Calculated properties

Crystal	Space group	Functional	Remark	Enthalpy of mixing ΔH_mix from the R-3m end members RhPt2Al4 and IrPt2Al4 [meV per atom]
Al8 Ir1 Pt4 Rh1	P2/m, monoclinic	optB88-vdW	doubtful: it includes the strain energy of another functional's geometry	0.498